First-principles data

We ran r2SCAN ΔSCF on r2SCAN+rVV10 geometries on a surface Si atom (bonded to Si and 2 Ge, and to C of the adsorbate; 0.5 Å below the adsorbate-free surface's top heavy atom) beside intact adsorbed C2H4 on clean Si0.5Ge0.5(100)-p(2×2) with buckled dimers (adsorbed at a surface density of 0.82 × 10¹⁴ per cm²) (remark: one random arrangement of the alloy) and found that its Si 2p3/2 core ionization energy (relative to the vacuum level of the surface with no adsorbate, calibrated using one experimental peak) is 103.97 eV, its ΔEB(Si 2p3/2) relative to the substrate line is -0.23 eV, its initial-state contribution to the Si 2p3/2 core-level shift relative to the substrate peak is -0.36 eV and its final-state contribution to the Si 2p3/2 core-level shift relative to the substrate peak is 0.13 eV.
We ran PBEsol ΔSCF on r2SCAN+rVV10 geometries on a surface Si atom (bonded to 2 Si and 4 Ti, and to Si of the adsorbate; 0.1 Å above the adsorbate-free surface's top heavy atom; one of 2 alike) beside intact adsorbed SiH3 on bare (001) surface of C54-TiSi2 (adsorbed at a surface density of 0.64 × 10¹⁴ per cm²) (remark: its lab check passed, but had no case like this; the thin slab distorts; the surface is metastable, as it has a lower form) and found that its EB(Si 2p3/2) (EF = 0, calibrated to one experimental line) is 99.37 eV and its ΔEB(Si 2p3/2) relative to the substrate line is 0.21 eV.
When a surface Si atom (bonded to 3 Si, and to Mo of the adsorbate; 1.2 Å below the adsorbate-free surface's top heavy atom) beside reacted MoO2Cl2 (split into ClMoO2 (on Si) and Cl (on Si)) on bare Si(111) reconstructed 2×2 with adatoms and rest atoms (adsorbed at a surface density of 0.65 × 10¹⁴ per cm²) is calculated with HSE06 ΔSCF on r2SCAN+rVV10 geometries (remark: its lab check passed, but had no case like this; the real surface's full reconstruction is left out; other products may be lower; less sure, as electrons probably drifted into a level that the hole pulls down), the Si 2p3/2 core ionization energy (relative to the vacuum level of the surface with no adsorbate, calibrated using one experimental peak) is 103.76 eV and the ΔEB(Si 2p3/2) relative to the substrate line is -0.34 eV.
We ran PBEsol ΔSCF on r2SCAN+rVV10 geometries on a surface Si atom (bonded to 3 N, and to Cl of the adsorbate; 0.4 Å above the adsorbate-free surface's top heavy atom; Si-N 1.68 to 1.76 Å, Si-adsorbate Cl 2.05 Å) beside reacted SiCl4 (split into Cl2Si (on N) and 2 × Cl (on Si)) on bare β-Si3N4(10-10) (coverage 0.76 per nm²) (remark: its lab check passed, but had no case like this; other products may be lower) and found that its Si 2p3/2 core ionization energy (relative to the vacuum level of the surface with no adsorbate, calibrated using one experimental peak) is 108.12 eV and its ΔEB(Si 2p3/2) relative to the substrate line is 0.85 eV.
We ran HSE06 ΔSCF on r2SCAN+rVV10 geometries on a Si atom (in Cl5Si2; bonded to 2 Cl and Si, and to O of the surface) of the adsorbed product of the step O-H* + Si2Cl6 → O-Si(SiCl3)Cl2* + HCl (SiCl3 = trichlorosilyl) on α-quartz SiO2(0001) surface at a geminal hydroxyl coverage of 9.7 nm⁻² (adsorbed at a surface density of 0.70 × 10¹⁴ per cm²) (remark: its lab check passed, but had no case like this; the product may have lower forms) and found that its Si 2p3/2 core ionization energy (relative to the vacuum level of the surface with no adsorbate, calibrated using one experimental peak) is 108.68 eV and its ΔEB(Si 2p3/2) relative to the substrate line is -0.05 eV.